[DFT (r2SCAN)] MnCoNi₂ (Pmmm, no. 47), +0.5% strain applied along the [001] axis: net magnetic moment μ = 0.0 Bohr magnetons per atom
[DFT-PBEsol] Ge₃Si₃N₈ (R3, no. 146), -1.5% strain applied along the [0001] axis: lattice constant a = 9.402 Å, length of lattice vector c = 5.669 Å, mass density = 4.755 g/cm3, mean nearest-neighbor separation = 1.761 Å, smallest first-neighbour distance of silicon = 1.729 Å, maximum first-shell Si–neighbour separation r_max = 1.789 Å
[DFT-PBEsol] ZrN (P6₃/mmc, no. 194), -2% strain applied along the [1-100] axis (remark: doubtful): Fermi-surface average of vF = 4.675 10⁵ m/s
[DFT-PBEsol] CaCu₅ (P6/mmm, no. 191), -0.5% (11-20) biaxial strain: DOS within ~0.2 eV of EF = 0.436 states/eV per atom, total energy per atom referenced to zero strain = 0.666 meV per atom
[DFT-PBEsol] Ba₂F₂ClI (P4mm, no. 99), +1% strain applied along the [110] axis: lattice constant a = 4.427 Å, length of lattice vector c = 8.034 Å, mass density = 5.010 g/cm3, mean nearest-neighbor separation = 2.868 Å, smallest first-neighbour distance of iodine = 3.526 Å, maximum first-shell I–neighbour separation r_max = 4.504 Å
[PET-OMAD-S (machine-learned potential)] GaAs (P6₃/mmc, no. 194): Debye characteristic temperature from elastic data = 170.9 K [measured: GaAs (F-43m): Debye temperature 344 K (0 K)]
[hybrid DFT (HSE06)] La₂TiBiO₆ (R3, no. 146), at 2 GPa: net magnetic moment μ = 0.1 Bohr magnetons per atom
[DFT-PBE] rhombohedral Bi (R-3m) (remark: doubtful): DOS within ~0.2 eV of EF = 0.079 states/eV per atom
[DFT-PBEsol] Ga₅AlN₂P₄ (Cm, no. 8) (remark: doubtful: the gap is so narrow that the bands may be inverted): electron band mass = 0.12 m_e
[B3LYP] SiGe (P-3m1): calculated band gap = 1.7 eV [measured: Si0.5Ge0.5 (alloy, amorphous): optical gap 1.45 eV (film, hydrogenated a-Si,Ge:H, about 50 at.% Ge, glow discharge, Tauc plot)]
[AM05] cubic perovskite AlBiO3 (Pm-3m), at 5 GPa: electron band mass = 0.19 m_e
[DFT-PBE] TaNbAsP (Imm2), +0.8% biaxial strain in the (001) plane: volume = 17 A^3/atom
[DFT-PBE] Na₂CdSe₂O₆ (R-3m, no. 166): reciprocal of the direction-averaged inverse hole effective mass = 4.798 m_e
[WC] NbMoN (P3m1, no. 156): DOS within ~0.2 eV of EF = 0.601 states/eV per atom, Fermi-surface average of vF = 5.482 10⁵ m/s
[PBE+D3(BJ)] AlCl₃ (C2/m, no. 12), at 2 GPa: maximum first-shell Al–neighbour separation r_max = 2.315 Å, relative volume change = -7.796 %
[PET-OMat-S (machine-learned potential)] SnGeO₄ (Cmmm, no. 65), +2% (001) biaxial strain: volume = 11 A^3/atom